Compound  Symmetry  System  Method  Remark  Maximum zone-center phonon frequency (no LO-TO splitting) [cm⁻¹]
tetragonal GaZn2PN4  I-4, no. 82  -  DFT (PBEsol)  without LO-TO splitting  869
tetragonal ordered AlAs0.5Sb0.5  P-4m2, no. 115  -1.2% biaxial strain parallel to (001)  PET-OMAD-S (machine-learned potential)  without LO-TO splitting  355
monoclinic Sr2CN2I2  C2/m, no. 12  -  DFT (PBEsol)  without LO-TO splitting  2040
CsNa2H3  Immm  -  DFT (PBEsol)  without LO-TO splitting  878
fluorite-type platinum dialuminide  Fm-3m, no. 225  +1.2% [111] uniaxial strain  DFT (PBEsol)  without LO-TO splitting  297
hexagonal ordered ScTe0.5S0.5  P63/mmc, no. 194  -  MACE-MPA-0 (machine-learned potential)  without LO-TO splitting  288
hexagonal NiTaAs  P-62m, no. 189  -  MACE-MPA-0 (machine-learned potential)  without LO-TO splitting  246
orthorhombic AlMoO4  Cmmm, no. 65  -  DFT (PBEsol)  without LO-TO splitting  843
rhombohedral ordered Cd0.75Hg0.25Te  R3m, no. 160  -  hybrid DFT (HSE06)  without LO-TO splitting  155
monoclinic LiC2O2  C2/m, no. 12  -  DFT (r2SCAN)  without LO-TO splitting  1851
trigonal SnGa2Rh2  P-3m1, no. 164  -  hybrid DFT (HSE06)  without LO-TO splitting  227
tetragonal F (fluorine)  I4/m, no. 87  -  DFT (LDA)  without LO-TO splitting  895